According to TASK, a C vacancy near the interface of SiO2 on 4H-SiC(11-20) (3.8 Å into the 4H-SiC from interface 1, at a site bonded to 4 Si) (remark: one site in one model; shallow levels aren't counted) has a stable charge with the Fermi level at the VBM of 4H-SiC of 2 e and a stable charge with the Fermi level at the CBM of 4H-SiC of -2 e.